{"formula": "initially bare Si(100), with buckled dimers (p(2×2)), after adsorbing 6.8 HBr per nm²", "case": "1.18 nm² cell", "xc": "r²SCAN+rVV10", "remark": "a rebuilt layer, which a real surface needn't reach; from a provisional projection", "average Br–Si ICOHP of added Br bonded to 1 Si [eV]": -6.29, "mean ICOBI per Br–Si bond, added Br with 1 Si neighbors": 0.92}
{"formula": "β-Si3N4(0001) with 6.0 NH2 per nm² and 6.0 NH per nm², after exchanging 0.7 NH2 per nm² for Br", "case": "1.50 nm² supercell", "xc": "r²SCAN+rVV10", "remark": "from a provisional projection", "average Br–Si ICOHP of added Br bonded to 1 Si [eV]": -5.87, "mean ICOBI per Br–Si bond, added Br with 1 Si neighbors": 0.77}